{"compound": "Y5SbBi4 (110)", "space_group": "I4/m", "system": "13.9 Å film", "method": "r2SCAN", "average distance from each atom to its closest neighbor [Å]": 3.059, "distance between the top and bottom atomic planes of the slab [Å]": 12.99, "shortest interatomic distance [Å]": 2.954}
{"compound": "AlLa6Sb2 (10-10)", "space_group": "P-62m", "system": "22.0 Å film", "method": "r2SCAN", "average distance from each atom to its closest neighbor [Å]": 3.217, "distance between the top and bottom atomic planes of the slab [Å]": 20.53, "shortest interatomic distance [Å]": 3.101}
{"compound": "Y2CBr2", "space_group": "R-3m", "system": "isolated sheet, 1 layer", "method": "HSE06+D3", "average distance from each atom to its closest neighbor [Å]": 2.676, "thickness d from the bottommost to the topmost atom [Å]": 6.487, "unit cell dimension a [Å]": 3.742}
{"compound": "Al2Ca3Ge4 (010)", "space_group": "C2/m", "system": "4.1 Å film", "method": "r2SCAN", "average distance from each atom to its closest neighbor [Å]": 2.688, "distance between the top and bottom atomic planes of the slab [Å]": 2.304, "shortest interatomic distance [Å]": 2.551}
{"compound": "Pt2AgB", "space_group": "R3m", "system": "(11-20) surface, 7.6 Å film", "method": "r2SCAN", "average distance from each atom to its closest neighbor [Å]": 2.245, "distance between the top and bottom atomic planes of the slab [Å]": 6.433, "shortest interatomic distance [Å]": 1.979}
{"compound": "SnIn6Ba2 (11-20)", "space_group": "P-3m1", "system": "13.5 Å film", "method": "r2SCAN", "average distance from each atom to its closest neighbor [Å]": 3.131, "distance between the top and bottom atomic planes of the slab [Å]": 13.08, "shortest interatomic distance [Å]": 2.953}
{"compound": "MnV10 (001)", "space_group": "C2/m", "system": "9.7 Å film", "method": "r2SCAN", "average distance from each atom to its closest neighbor [Å]": 2.372, "distance between the top and bottom atomic planes of the slab [Å]": 8.678, "shortest interatomic distance [Å]": 2.136}
{"compound": "Co4Ir (100)", "space_group": "I4/m", "system": "8.4 Å film", "method": "r2SCAN", "average distance from each atom to its closest neighbor [Å]": 2.441, "distance between the top and bottom atomic planes of the slab [Å]": 7.561, "shortest interatomic distance [Å]": 2.346}
{"compound": "AgAuSb (110)", "space_group": "F-43m", "system": "18.2 Å film", "method": "r2SCAN", "average distance from each atom to its closest neighbor [Å]": 2.749, "distance between the top and bottom atomic planes of the slab [Å]": 16.77, "shortest interatomic distance [Å]": 2.669}
{"compound": "MgCaO2", "system": "thin (010)-oriented layer, about 9 Å thick, with Cd for the outermost Mg", "method": "PBEsol", "average distance from each atom to its closest neighbor [Å]": 2.212, "thickness d from the bottommost to the topmost atom [Å]": 7.060, "nearest-neighbor distance between a substituted site and the rest of the film [Å]": 2.228}
{"compound": "Ti2MoMn3", "space_group": "P4/mmm", "system": "(110) surface, 8.3 Å film", "method": "PBEsol", "average distance from each atom to its closest neighbor [Å]": 2.492, "distance between the top and bottom atomic planes of the slab [Å]": 6.338, "shortest interatomic distance [Å]": 2.418}
{"compound": "Mg2GeSe4 (101)", "space_group": "I-42m", "system": "15.7 Å film", "method": "HSE06", "average distance from each atom to its closest neighbor [Å]": 2.404, "distance between the top and bottom atomic planes of the slab [Å]": 14.53, "shortest interatomic distance [Å]": 2.290}